DFT results

Interstitial H (charge +1; 0.6 Å into the amorphous InGaZnO4 from the interface; nearest its centre are H at 0.0 Å, O at 1.0 Å and O at 2.1 Å) in a stack of a-SiO₂ on a-InGaZnO₄ (model 2) was studied in PBEsol on HSE06 geometries (remark: atoms' shifts narrowly missed their lab check; one small model of the interface; atoms move off their sites), where its defect-induced In 3d BE shift in the initial-state approximation (one atom, 2.7 Å from the defect center) equals 0.17 eV, its defect-induced O 1s BE shift in the initial-state approximation (one atom, 2.7 Å from the defect center) equals 0.17 eV, its defect-induced Si 2p BE shift in the initial-state approximation (one atom, 2.8 Å from the defect center) equals 0.39 eV, its defect-induced Zn 2p BE shift in the initial-state approximation (one atom, 2.9 Å from the defect center) equals 0.21 eV, its defect-induced O 1s BE shift in the initial-state approximation (one atom, 3.0 Å from the defect center) equals 0.36 eV and its defect-induced O 1s BE shift in the initial-state approximation (one atom, 3.3 Å from the defect center) equals 0.22 eV.